Computed values

| formula | symmetry | functional | cell volume per atom [Å³ per atom] |
|---|---|---|---|
| Ti3VCrN5 | R3m | PET-OMat-S (machine-learned potential) | 9.3 |